PET-OMAD-S (machine-learned potential) predicts that monoclinic HfTaC₂ (hafnium tantalum carbide) [C2/m] (C2/m order) has a ΔH_f of -0.90 eV per atom.